DFT results

Compound & System & Method & Remark & Result \\
\hline
clean (0001) facet of Ru & reaction [C4H9S]* + MoO2Cl2 → Cl* + [C4H9S]MoO2Cl* at a full inhibitor layer of butanethiol (bound by BuSH → C4H9S* + ½ H2; 5.7 per nm²), 1.57 nm² of surface per supercell & rev-vdW-DF2//r²SCAN+rVV10 & not checked against measurements & adsorbed-product state energy with respect to the isolated reactants -0.67 eV \\
CH₃C(C)CH₃* dissociation to CH₃C(C)CH₂* + H* at the (110) surface of molybdenum & - & r²SCAN+rVV10//rev-vdW-DF2 & not checked against measurements & reaction energy E_rxn, non-interacting separate adsorbates -0.78 eV \\